{"formula": "tetragonal Ga2SiTe", "sg": "I-42d", "xc": "r2SCAN", "theoretical density [g/cm³]": 4.75, "signed distance to the hull of all other phases (positive above) [meV atom⁻¹]": 24, "cohesive energy per atom [eV per atom]": 3.35}